At the r2SCAN+rVV10 level, amorphous Al61Nb39 oxide (remark: a learned potential made the glass) shows a ⟨Z*⟩ of Al of 3.10 e, a ⟨Z*⟩ of Nb of 5.40 e and a ⟨Z*⟩ of O of -2.11 e.